DFT results

OsUSi [Pnma] / DFT-r2SCAN / V/N 18.0 Å³/atom
Np2BiO2 [I4/mmm] / DFT-PBE / V/N 20.2 Å³/atom